Calculated properties

With scalar-relativistic LDA, we obtain for an isolated pair of neutral N and Br atoms (lowest electronic state found, head-on collision, by centre-of-mass energy) (remark: not checked against measurements) a classical turning point at 1000 eV of 0.3979 Å and a classical turning point at 3000 eV of 0.2515 Å.
Calculations on an isolated neutral O–Y atom pair (lowest electronic state found, head-on collision, by centre-of-mass energy) with scalar-relativistic Hartree-Fock (remark: not checked against measurements) yield a classical turning point at 1000 eV of 0.4309 Å and a classical turning point at 3000 eV of 0.2799 Å.
With rev-vdW-DF2, we obtain for CH3CH(CH2)CH3 adsorbed on the Al-terminated RuAl(100) surface (remark: this method missed its lab check) a formation energy relative to CH4(g) and H2(g) of 1.83 eV.
With ωB97M-V//ωB97X-D3(BJ), we obtain for Nb(SiH3)F4⁺(g) dissociating from its rearranged geometry to Nb(SiH3)F3⁺(g) and F(g) (remark: not checked against measurements; a ground state's spin is unsure) a ΔE of dissociation at 0 K of 5.30 eV.
With HSE06-D3//r2SCAN+rVV10, we obtain for H2Se adsorbed on amorphous Al2O3 with 7.2 OH per nm² (coverage 0.90 per nm², intact) (remark: not checked against measurements; one small patch, and a learned potential made the glass; the surface is metastable, as it has a lower form) an electronic adsorption energy ΔE_ads, exothermic negative of -0.64 eV.
Calculations on an extra Ir atom in amorphous W64B20N16 (relaxed from the largest voids, mean over sites) with RPBE on r2SCAN geometries (remark: not checked against measurements; a learned potential made the glass) yield a formation energy with μ_Ir = E(bulk Ir) of 0.18 eV.
With DFT (r2SCAN), we obtain for an H atom (neighbours Ga at 1.53 Å (which has 4 O), In at 2.26 Å (3 O); nearest O at 2.44 and 2.54 Å) at an O vacancy holding one H (charge -1; as H on metal; the missing O was bonded to 1 In and 3 Ga; nearest metals In at 2.0 Å, Ga at 2.1 Å, Ga at 2.2 Å, Ga at 2.4 Å and Ga at 3.2 Å) in amorphous In-Ga oxide (In:Ga = 1:2) (remark: such values missed their lab check, which had only other elements; a learned potential made the glass; metals trap two of the electrons, and in HSE06 such forms are almost never as stable as charge +1) a ²H quadrupole coupling C_Q (eQV_zz/h) of 0.083 MHz and a quadrupole asymmetry parameter η of 0.06.
Calculations on NH adsorbed on the Si-terminated TaSi2(10-12) surface with optB88-vdW//rev-vdW-DF2 (remark: the same calculation in rev-vdW-DF2 missed its lab check; the surface itself rearranges) yield a formation energy relative to NH3(g) and H2(g) of -1.23 eV.
Calculations on H⁻ production by DEA to gas-phase Mo(O)HCl with MoOCl as the neutral fragment with CCSD(T)//ωB97X-D3(BJ) (remark: not checked against measurements; some of this molecule's thresholds have a large triples correction) yield a 0 K thermochemical threshold energy of 2.18 eV.
Calculations on the reaction Ru(tmm)(CO)3* → Ru(CH2C(CH)CH2)(CO)3* + H* on Ru(0001) precovered with 10.1 O per nm² (1.59 nm² cell, tmm: trimethylenemethane) with harmonic transition-state theory on optB88-vdW//rev-vdW-DF2 (remark: the same calculation in rev-vdW-DF2 missed its lab check on clean surfaces' barriers; may be too fast, as any rise to the separated fragments isn't counted) yield a 200 °C forward rate constant, log10(k/s⁻¹) of 2.7, a 300 °C forward rate constant, log10(k/s⁻¹) of 4.5, a 400 °C forward rate constant, log10(k/s⁻¹) of 5.7 and a decadic logarithm of the reactive sticking coefficient at 300 °C in the absence of blocking by the layer of -2.4.
With HSE06 on r2SCAN geometries, we obtain for a Ga atom (bonded to 4 O at 1.81 to 1.90 Å) in amorphous Ga2O3 (defect-free, quenched sample 2) (remark: such values missed their lab check; a learned potential made the glass) a ⁷¹Ga quadrupole coupling constant (C_Q) of 27.6 MHz.
Calculations on a Sn atom (bonded to 4 I) of gaseous tin tetraiodide (SnI4) (isolated molecule) with r2SCAN ΔSCF on r2SCAN+rVV10 geometries yield a core-level Sn 3d5/2 binding-energy shift (relative to Sn bonded to 4 C in gaseous SnMe4) of 2.60 eV, an initial-state part of the Sn 3d5/2 shift (relative to Sn bonded to 4 C in gaseous SnMe4) of 3.26 eV and a final-state (screening) part of the Sn 3d5/2 shift (relative to Sn bonded to 4 C in gaseous SnMe4) of -0.66 eV.